r2SCAN+rVV10 run on OH-terminated amorphous SiO2 (4.1 OH nm⁻²), band of the umbrella of CH3 bonded to C (mixed with the bend of CH bonded to two C and Ru; C-C stretch of CH bonded to two C and Ru; one mode per cell) at the reacting site before the step O-H* + O-Ru(EtCp)* → (O)2Ru* + EtCpH (earlier: Ru(EtCp)(dmpd) binds at O-H and loses dmpd as Hdmpd; dmpd = 2,4-dimethylpentadienyl), simulation cell of 1.5 nm² (remark: one small patch, and a learned potential made the glass) finished: contrib. of named motion to band = 39 %